First-principles data

[r2SCAN] tetragonal TiNi₂Rh (P4/mmm): formation enthalpy = -0.56 eV atom⁻¹
[r2SCAN+rVV10] W23Sn3Bi3 (P4/nmm): net spin moment = 0.00 μB/atom
[r2SCAN+rVV10] trigonal InPa₂O₆ (P3̄m1): rigidity modulus = 48 GPa, E = 128 GPa
[r2SCAN] orthorhombic AgInZrSe₂S₂ (Imma), neutral silver vacancy (V_Ag), Ag-rich: ΔEf = 0.96 eV
[r2SCAN] tetragonal SmCoGa₅ (001) surface (P4/mmm), no spin: surface formation energy = 1.09 J m-2
[r2SCAN+D4] trigonal Cu₃Pt₂RhTe₆ (P3̄1m): formation enthalpy = -0.14 eV atom⁻¹
[r2SCAN] orthorhombic Tm₃Pd₃Ga₈ (123) surface (Immm): electron work function = 4.25 eV
[r2SCAN] monoclinic Tl₂Mg₁₂Cd₄InAlSe₁₈ (Pm), neutral cadmium vacancy (V_Cd), Cd-rich: ΔEf = 0.64 eV